Calculated properties

## n = 2 Ruddlesden–Popper Ti2Sr3O7
r²SCAN results
density ρ: 5.05 g/cm³
energy relative to competing phases: -2 meV atom⁻¹
cohesive energy per atom: 6.27 eV/atom

## orthorhombic ZnMgSr [No. 62]
PBE results
density ρ: 3.49 g/cm³
energy relative to competing phases: 2 meV atom⁻¹
cohesive energy per atom: 1.58 eV/atom
total density of states (TDOS) at EF: 0.65 per eV per atom

## monoclinic Zr3Ca2O8 [No. 6]
r²SCAN results
density ρ: 4.72 g/cm³
energy relative to competing phases: 44 meV atom⁻¹
cohesive energy per atom: 6.97 eV/atom

## tetragonal AgCuCs2C4 [No. 139]
r²SCAN results
density ρ: 3.43 g/cm³
energy relative to competing phases: 322 meV atom⁻¹
cohesive energy per atom: 4.55 eV/atom

## SrAl2SiN4 [Pc]
r²SCAN results
density ρ: 3.84 g/cm³
energy relative to competing phases: 272 meV atom⁻¹
cohesive energy per atom: 5.34 eV/atom

## orthorhombic MoLiF4 [No. 65]
r²SCAN results
density ρ: 4.17 g/cm³
cohesive energy per atom: 4.55 eV/atom

## orthorhombic Al4CO4 [No. 36]
r²SCAN results
density ρ: 2.74 g/cm³
energy relative to competing phases: -2 meV atom⁻¹
cohesive energy per atom: 6.22 eV/atom

## rock-salt ThAs
r²SCAN results
density ρ: 9.39 g/cm³
energy relative to competing phases: -232 meV atom⁻¹
cohesive energy per atom: 5.99 eV/atom
total density of states (TDOS) at EF: 0.65 per eV per atom